Fe2Ir5Ni2, film, in (001) orientation,, ~11 Å thick, indexed on the ordered crystal's axes; PBEsol+DMFT (remark: not the ground state); largest persistent d-electron local moment in the paramagnet: 2.494 Bohr magnetons; largest instantaneous d-electron local moment: 2.757 Bohr magnetons
Cr4SbSe8 (R-3m), S substituting for Se (3-fold site), 1 in 16; PBEsol+DMFT; largest persistent d-electron local moment in the paramagnet: 3.348 Bohr magnetons; largest instantaneous d-electron local moment: 3.570 Bohr magnetons
PdNi5 (P-62m), Al substituting for Ni (next to 9 Ni and 3 Pd), 1 in 30; PBEsol+DMFT; largest persistent d-electron local moment in the paramagnet: 0.401 Bohr magnetons; largest instantaneous d-electron local moment: 1.045 Bohr magnetons
DyNi2Ge2 (I4/mmm); PBEsol+DMFT; largest persistent d-electron local moment in the paramagnet: 0.086 Bohr magnetons; largest instantaneous d-electron local moment: 0.988 Bohr magnetons
cubic BaFeO3 (Pm-3m), V substituting for Fe, 1 in 7; PBEsol+DMFT; largest persistent d-electron local moment in the paramagnet: 3.946 Bohr magnetons; largest instantaneous d-electron local moment: 4.083 Bohr magnetons
BaSr2RhO5 (Immm), Bi substituting for Rh, 1 in 4; PBEsol+DMFT; largest persistent d-electron local moment in the paramagnet: 0.040 Bohr magnetons; largest instantaneous d-electron local moment: 1.052 Bohr magnetons
Ni3In (P63/mmc), (10-10) surface, 13.7 Å film; PBEsol+DMFT; largest persistent d-electron local moment in the paramagnet: 0.396 Bohr magnetons; largest instantaneous d-electron local moment: 1.022 Bohr magnetons; quasi-particle mass in units of the bare band mass: 1.977
V4AlSe8 (F-43m), point defect Ti_V, 1-in-8 replacement; PBEsol+DMFT; largest persistent d-electron local moment in the paramagnet: 1.824 Bohr magnetons; largest instantaneous d-electron local moment: 2.389 Bohr magnetons
Heusler FeCo2Ge (Fm-3m), point defect Si_Co, 1-in-16 replacement; PBEsol+DMFT; largest persistent d-electron local moment in the paramagnet: 2.551 Bohr magnetons; largest instantaneous d-electron local moment: 2.741 Bohr magnetons
Ti4CO5 (100) (C2/m), 6.1 Å thick film; PBEsol+DMFT; largest persistent d-electron local moment in the paramagnet: 0.082 Bohr magnetons; largest instantaneous d-electron local moment: 1.377 Bohr magnetons; quasi-particle mass in units of the bare band mass: 1.175
NiPS (010) (P2_1/c), 8.2 Å thick film; PBEsol+DMFT; largest persistent d-electron local moment in the paramagnet: 0.250 Bohr magnetons; largest instantaneous d-electron local moment: 1.060 Bohr magnetons; quasi-particle mass in units of the bare band mass: 1.355
CrPt6In (P4/mmm), point defect Mn_Cr, 1-in-4 replacement; PBEsol+DMFT; largest persistent d-electron local moment in the paramagnet: 4.008 Bohr magnetons; largest instantaneous d-electron local moment: 4.106 Bohr magnetons
Mn3ZnC2 (P63/mmc), neutral Mn vacancy (3-fold site), 48-atom cell; PBEsol+DMFT; largest persistent d-electron local moment in the paramagnet: 1.569 Bohr magnetons; largest instantaneous d-electron local moment: 2.364 Bohr magnetons
HMnNiO3 (Cmc2_1), point defect Al_Mn, 1-in-4 replacement; PBEsol+DMFT; largest persistent d-electron local moment in the paramagnet: 3.920 Bohr magnetons; largest instantaneous d-electron local moment: 3.999 Bohr magnetons
BaV2CoO8 (P-3), (10-10) surface, 4.5 Å film; PBEsol+DMFT; largest persistent d-electron local moment in the paramagnet: 1.047 Bohr magnetons; largest instantaneous d-electron local moment: 1.587 Bohr magnetons
MnPt4PdAs (P4/mmm), point defect Re_Mn, 1-in-4 replacement; PBEsol+DMFT; largest persistent d-electron local moment in the paramagnet: 4.170 Bohr magnetons; largest instantaneous d-electron local moment: 4.241 Bohr magnetons
FeIr2Rh, film, in (100) orientation,, ~8 Å thick ({110} of the parent tetragonal lattice), outermost Fe replaced by Cr; PBEsol+DMFT; largest persistent d-electron local moment in the paramagnet: 2.263 Bohr magnetons; largest instantaneous d-electron local moment: 2.966 Bohr magnetons
FeIrB (Fdd2), neutral point defect V_B, calculated in a cell of 24 atoms; PBEsol+DMFT; largest persistent d-electron local moment in the paramagnet: 2.643 Bohr magnetons; largest instantaneous d-electron local moment: 2.841 Bohr magnetons
perovskite rubidium copper trifluoride (100) (I4/mcm), 8.8 Å thick film; PBEsol+DMFT; largest persistent d-electron local moment in the paramagnet: 0.959 Bohr magnetons; largest instantaneous d-electron local moment: 0.983 Bohr magnetons
PtPd3Ni4 (I4/mmm); PBEsol+DMFT; largest persistent d-electron local moment in the paramagnet: 0.530 Bohr magnetons; largest instantaneous d-electron local moment: 1.062 Bohr magnetons; quasi-particle mass in units of the bare band mass: 2.223
V6Ga2C (101) (I4/mmm), 13.2 Å thick film; PBEsol+DMFT; largest persistent d-electron local moment in the paramagnet: 0.432 Bohr magnetons; largest instantaneous d-electron local moment: 1.984 Bohr magnetons; quasi-particle mass in units of the bare band mass: 1.365
LiRuO3 (C2/m); PBEsol+DMFT; largest persistent d-electron local moment in the paramagnet: 0.316 Bohr magnetons; largest instantaneous d-electron local moment: 1.708 Bohr magnetons; quasi-particle mass in units of the bare band mass: 1.335
TaCo4Al3 (I4/mmm); PBEsol+DMFT; largest persistent d-electron local moment in the paramagnet: 0.335 Bohr magnetons; largest instantaneous d-electron local moment: 1.389 Bohr magnetons; quasi-particle mass in units of the bare band mass: 1.629
BaSrCrO4 (P21/m); PBEsol+DMFT; largest persistent d-electron local moment in the paramagnet: 1.850 Bohr magnetons; largest instantaneous d-electron local moment: 2.218 Bohr magnetons